Formula  Symmetry  Case  Method  Remark  Result
MnCoNi6  Pmm2  +4.5% uniaxial strain along [001]  AM05  -  density of states within about 0.2 eV of the Fermi energy 1.191 states/eV per atom; spin polarization ratio near the Fermi energy -60.13 %; maximum local spin moment 3.237 μB
AgPbN  P6₃mc, #186  -  DFT-LDA  doubtful  density of states within about 0.2 eV of the Fermi energy 0.126 states/eV per atom